Formula  Space group  Method  Result
LaCrO3  R-3c  r2SCAN+U shifted to the HSE06 gap  RI at 589 nm (polarization ⊥ c) 2.23; real part of the refractive index for E ∥ c at 589 nm 2.19
PaLa2K2S6  C2/m, no. 12  r2SCAN+rVV10 shifted to the HSE06 gap  n(589 nm, E ⊥ ab) 2.07; refractive index for 589 nm light polarised parallel to the a-axis 2.69; index of refraction for b-polarized light (589 nm) 2.74
CdMgBaCl6  P-31c, no. 163  r2SCAN+rVV10 shifted to the HSE06 gap  RI at 589 nm (polarization ⊥ c) 1.74; real part of the refractive index for E ∥ c at 589 nm 1.73
AuTcBr6  C2/m  r2SCAN+rVV10 shifted to the HSE06 gap  refractive index at 589 nm at 9° to the c axis 1.88; index of refraction for b-polarized light (589 nm) 2.30; n(589 nm) nearly ⊥ bc 3.01
CaHF3  Cmce, no. 64  r2SCAN shifted to the HSE06 gap  refractive index for 589 nm light polarised parallel to the a-axis 1.42; index of refraction for b-polarized light (589 nm) 1.49; real part of the refractive index for E ∥ c at 589 nm 1.46
Li2MnUCl8  P2/m  r2SCAN+U+rVV10 shifted to the HSE06 gap  principal refractive index at 589 nm (35° from a) 1.77; index of refraction for b-polarized light (589 nm) 1.81; refractive index at 589 nm at 38° to the c axis 1.82
K2BaCeF8  I-4m2  r2SCAN shifted to the HSE06 gap  RI at 589 nm (polarization ⊥ c) 1.54; real part of the refractive index for E ∥ c at 589 nm 1.55
NaP3O8  C2/m, no. 12  r2SCAN shifted to the HSE06 gap  principal refractive index at 589 nm (18° from a) 1.61; index of refraction for b-polarized light (589 nm) 1.62; refractive index at 589 nm at 15° to the c axis 1.65
sodium thioarsenate  P-421c, no. 114  r2SCAN shifted to the HSE06 gap  RI at 589 nm (polarization ⊥ c) 2.19; real part of the refractive index for E ∥ c at 589 nm 2.17
SnCaBaSb2  Cmc21, no. 36  r2SCAN+rVV10 shifted to the HSE06 gap  refractive index for 589 nm light polarised parallel to the a-axis 2.78; index of refraction for b-polarized light (589 nm) 4.28; real part of the refractive index for E ∥ c at 589 nm 4.61
actinium iodide  P63/m, no. 176  r2SCAN shifted to the HSE06 gap+SOC  RI at 589 nm (polarization ⊥ c) 2.25; real part of the refractive index for E ∥ c at 589 nm 2.29
BaCd2P2O8  R-3, no. 148  r2SCAN shifted to the HSE06 gap  RI at 589 nm (polarization ⊥ c) 1.77; real part of the refractive index for E ∥ c at 589 nm 1.78